Calculated properties

Formula & Theory & DOS(EF) [per eV per atom] \\
\hline
Heusler Co2FeSn & r2SCAN & 0.14 \\